{"formula": "interstitial H in amorphous In-Ga-Zn-O with an In:Ga:Zn atomic ratio of 2:1:3", "case": "model 3 (162 atoms/cell)", "xc": "r²SCAN + transition-state theory", "remark": "a learned potential made the glass; the activation energy is too high, to judge by measurements", "log10 of the defect diffusion coefficient in cm²/s for charge state +1 at 100 °C": -15.1, "log10 of the defect diffusion coefficient in cm²/s for charge state +1 at 200 °C": -12.1, "log10 of the defect diffusion coefficient in cm²/s for charge state +1 at 300 °C": -10.2, "log10 of the defect diffusion coefficient in cm²/s for charge state +1 at 400 °C": -8.9}
{"formula": "interstitial H in amorphous In-Ti oxide (In:Ti = 5:1)", "case": "155-atom sample no. 3", "xc": "HSE06 (relaxed in HSE06) + transition-state theory with r²SCAN prefactors", "remark": "a learned potential made the glass; the activation energy is too high, to judge by measurements on In-Ga-Zn oxides", "log10 of the defect diffusion coefficient in cm²/s for charge state +1 at 100 °C": -19.3, "log10 of the defect diffusion coefficient in cm²/s for charge state +1 at 200 °C": -15.7, "log10 of the defect diffusion coefficient in cm²/s for charge state +1 at 300 °C": -13.3, "log10 of the defect diffusion coefficient in cm²/s for charge state +1 at 400 °C": -11.6}